Computed values

| Formula | Case | Functional | Remark | Bader charge of the reacting Si atom at the transition state [e] | Bader charge of the reacting O atom at the transition state [e] | Bader charge of the reacting Mo atom at the transition state [e] | Bader charge of the reacting Cl atom at the transition state [e] |
|---|---|---|---|---|---|---|---|
| dehydrated surface of amorphous SiO<sub>2</sub> bearing strained, exposed Si centers and 1.4 free OH groups per square nanometer | reaction MoCl5 → MoCl4* + Cl* at a full inhibitor layer of (dimethylamino)trimethylsilane (bound by SiMe3(NMe2) → SiC3H9* + C2H6N*; 0.7 per nm²), 1.45 nm² cell | r²SCAN+rVV10 | one patch of a glass that a learned potential made; the slab has a lower form | 3.25 | -1.49 | 2.17 | -0.62 |